Calculated properties

La2Ni16Ga in #160 | r2SCAN | largest atomic moment 0.56 μB | magnetisation 0.33 T | size of the spin polarisation at Fermi level 59 % | lead of parallel spins over the best other order 29 meV per magnetic atom
wurtz-stannite Cu2ZnSiS4(110)/rock-salt NaI(100) | r2SCAN+rVV10 with HSE06 band edges | valence offset (film less substrate) 0.917 eV | conduction offset (film less substrate) -0.851 eV
half-Heusler LiZnN(110)/cubic CdS(110) stack | r2SCAN+rVV10 | work of separation 0.976 J/m² | shortest distance across 2.25 Å | interface dipole -1.55 eV
layered antiperovskite Na4OI2(001)/cubic Ge(100) stack | r2SCAN+rVV10 | work of separation 0.341 J/m² | shortest distance across 2.97 Å | interface dipole -0.821 eV
P21 Te2O5(001) on P21/m ZrS3(001) | r2SCAN+rVV10 with HSE06 band edges | valence offset (film less substrate) -1.79 eV | conduction offset (film less substrate) -0.418 eV
Rh(111) on top of SnO2-ended cubic perovskite-structured BaSnO3(001) | r2SCAN+rVV10 with HSE06 band edges | electron barrier 0.251 eV
tetragonal Ti4O5(001)/bcc Mo(100) stack, coincidence cell 2 | r2SCAN+rVV10 | work of separation 3.37 J/m² | shortest distance across 2.14 Å | contact potential -1.99 eV
cubic CdS(110)/tetragonal HfO2(100) stack | r2SCAN+rVV10 | work of separation 0.669 J/m² | shortest distance across 2.23 Å | interface dipole 1.13 eV
1L-ZrS2 on a Td-MoTe2 electrode | r2SCAN+rVV10 with HSE06 band edges (remark: this method failed a lab check: a barrier's change between two contacts, against spectra) | electron barrier 0.268 eV | hole barrier 1.72 eV
P6/mmm YCo5(10-10) on Pnma NiSi(111) | r2SCAN+rVV10 | work of separation 4.31 J/m² | shortest distance across 2.27 Å | contact potential -0.0330 eV
MoTe2 on ZnPS3 | r2SCAN+rVV10 with HSE06 band edges (remark: this method failed a lab check: barrier for holes) | hole barrier from the lower sheet into the upper -1.69 eV
β-ThCl4(101)/tetragonal CuInSe2(110) | r2SCAN+rVV10 with HSE06 band edges | valence offset (film less substrate) -2.56 eV | conduction offset (film less substrate) 1.78 eV
P63/mmc InGaO3(0001) on P-4m2 Si3Ge(110) [diamond structure (100)] | r2SCAN+rVV10 | shortest distance across 1.60 Å
Re(0001) on LiYF4(112) (scheelite structure) | r2SCAN+rVV10 | spacing 2.21 Å
orthorhombic Ru2Si(100)/cubic GaAs(110) stack | r2SCAN+rVV10 with HSE06 band edges (remark: this method failed a lab check: a barrier's change between two metals on one substrate) | electron barrier 0.769 eV | hole barrier 0.537 eV
α2-Ti3Al(10-10)/zinc-blende AlSb(110) stack | r2SCAN+rVV10 with HSE06 band edges (remark: this method failed a lab check: a barrier's change between two metals on one substrate) | electron barrier 0.796 eV | hole barrier 0.758 eV
ZrSiO4 in I41/amd, (100) surface | r2SCAN | surface energy 1.08 J/m2
cubic KMgF3(100)/tetragonal Ga2AsP(001) [zincblende (100)] stack | r2SCAN+rVV10 | work of separation 0.691 J/m² | shortest distance across 2.04 Å | interface dipole -0.557 eV
Im-3m Na(110) on C2/m TiO(201), fit 3 | r2SCAN+rVV10 | work of separation 1.02 J/m² | shortest distance across 2.33 Å | contact potential 0.109 eV
P63/mmc Tm(0001) on Fm-3m TiN(100) | r2SCAN+rVV10 | work of separation 2.56 J/m² | shortest distance across 2.32 Å | contact potential 0.631 eV
cubic TiPtGe(100)/cubic GaAs(100) stack, coincidence cell 2 | r2SCAN+rVV10 | work of separation 2.52 J/m² | shortest distance across 2.47 Å | interface dipole 0.0344 eV
Im-3m Nb(100) on Ia-3d Y3Al5O12(100), fit 3 | r2SCAN+rVV10 (remark: this method failed a lab check: work of separation) | work of separation 2.18 J/m²
Ge/Si0.25Ge0.75 on Ge(001) | HSE06+SOC | hole barrier from the first layer into the second 0.150 eV | computed first layer's gap 0.716 eV | computed second layer's gap 0.788 eV
rhombohedral NaInS2(10-14)/orthorhombic MoO3(100) stack | r2SCAN+rVV10 | work of separation 0.432 J/m² | shortest distance across 2.35 Å | interface dipole -0.780 eV